We ran DFT (r2SCAN) on Sc$_5$ZrCo$_6$ (Cmmm) and found that its net magnetic moment is 0.17 μB/atom.
When V$_{12}$Al$_3$As (Pmmm) is calculated with DFT (r2SCAN), the electrons per atom (filled shells, V 3d) is 4.0, the band centre from the Fermi level (filled shells, V 3d) is -1.44 eV, the electrons per atom (filled shells, Al 3p) is 2.6, the band centre from the Fermi level (filled shells, Al 3p) is -2.57 eV, the electrons per atom (filled shells, As 4s) is 1.5 and the band centre from the Fermi level (filled shells, As 4s) is -12.50 eV.
We ran r2SCAN+U on Sr$_5$Mn$_3$O$_{12}$F (P6$_3$/m) and found that its field gradient Vzz (Mn) is -1.07 ×10²¹ V/m², its field gradient's asymmetry (Mn) is 0.24, its quadrupole coupling size (Mn) is 8.56 MHz, its highest NQR line (Mn) is 2.54 MHz, its field gradient Vzz (F) is -0.96 ×10²¹ V/m² and its field gradient's asymmetry (F) is 0.00.
We ran DFT (r2SCAN) on CaNiRh$_2$Ga$_4$ (R$\bar{3}$m) and found that its formation energy is -0.58 eV/atom.
We ran r2SCAN+rVV10 shifted to the HSE06 gap on NaPtI$_4$ (C2/m) and found that its refractive index at long wavelengths is 3.03, its electronic permittivity is 9.16, its refractive index at 589 nm is 3.35, its birefringence at long wavelengths is 0.618, its birefringence at 589 nm is 0.860 and its onset of direct absorption at 1 per μm is 0.95 eV.
We ran r2SCAN+rVV10 on Li(H$_2$Se)(SeH) (C2/m) and found that its electrons per atom (filled shells, H 1s) is 0.6, its band centre from the valence band top (filled shells, H 1s) is -4.61 eV, its electrons per atom (filled shells, Se 4p) is 4.6 and its band centre from the valence band top (filled shells, Se 4p) is -2.12 eV.
When Sr$_3$Mg$_2$In (P$\bar{3}$m1) is calculated with DFT (r2SCAN), the volume is 35.3 Å³/atom.
We ran DFT (r2SCAN) on Cu$_5$Au$_5$Zn$_2$ (C2/m) and found that its field gradient Vzz (Zn) is 1.12 ×10²¹ V/m², its field gradient's asymmetry (Zn) is 0.22, its quadrupole coupling size (Zn) is 3.31 MHz and its highest NQR line (Zn) is 0.982 MHz.
We ran hybrid DFT (HSE06) on LiRa4Bi3O12 (Im-3m) and found that its computed band gap is 1.80 eV.
When YIrGe (P$\bar{6}$2m) is calculated with DFT (r2SCAN), the states at the Fermi level is 0.27 per eV per atom.
When In$_2$Ga$_3$Bi (C2/m) is calculated with DFT (r2SCAN), the states at Fermi level with spin-orbit coupling is 0.37 per eV per atom.
When Co$_2$ZnAl$_3$ (P4/mmm) is calculated with DFT (r2SCAN), the computed band gap is 0.00 eV.
When CsLuAgTe$_3$ (Cmcm) is calculated with r2SCAN+rVV10, the field gradient Vzz (Cs) is 6.08 ×10²¹ V/m², the field gradient's asymmetry (Cs) is 0.47, the quadrupole coupling size (Cs) is 0.504 MHz, the highest NQR line (Cs) is 0.106 MHz, the field gradient Vzz (Ag) is -3.58 ×10²¹ V/m² and the field gradient's asymmetry (Ag) is 0.71.
When Y$_6$Rh$_5$Ir (Cmmm) is calculated with DFT (r2SCAN), the states at the Fermi level per eV per atom of its element (Y 4d) is 0.24, the states at the Fermi level per eV per atom of its element (Rh 4d) is 0.40 and the states at the Fermi level per eV per atom of its element (Ir 5d) is 0.34.
We ran DFT (r2SCAN) on ScMg$_3$Pt$_4$ (Pmma) and found that its unscreened plasma energy of free electrons is 5.96 eV, its least unscreened plasma energy over polarisations is 5.15 eV, its lowest plasmon is 13.84 eV, its plasmonic quality −ε1/ε2 at 633 nm is 0.81, its sunlight absorbed by an opaque piece is 31 % and its daylight through a 10 nm film is 29 %.
When Zr2Ti2Co2In5 (P2/m) is calculated with DFT (r2SCAN), the states at the Fermi level per eV per atom of its element (Zr 4d) is 0.45, the states at the Fermi level per eV per atom of its element (Ti 3d) is 0.67, the states at the Fermi level per eV per atom of its element (Co 3d) is 0.28, the states at the Fermi level per eV per atom of its element (In 5s) is 0.017 and the states at the Fermi level per eV per atom of its element (In 5p) is 0.16.